DFT results

compound, system, functional, remark, result
adsorbed S atom on PtSi(011) with Si termination, "axes b < a < c, 1.3 S atoms/nm², most stable site", rev-vdW-DF2, -, lowest of the three S normal-mode frequencies in a rigid host 89 1/cm; vibrational wavenumber of S in the frozen host (intermediate mode of three) 94 1/cm; largest of the three sulfur vibration frequencies in the rigid-lattice approximation 400 1/cm
the transition state for diffusion of S into the Si-terminated NiSi2(111) surface, "2.0 S atoms/nm², between its most stable site on the surface and that up to 2.58 Å deep", rev-vdW-DF2, the saddle leads to a state with a displaced host atom, "S local-mode frequency, lower of two normal to the migration path, host frozen 229 1/cm; S vibrational frequency (higher of two transverse modes, frozen lattice) 265 1/cm"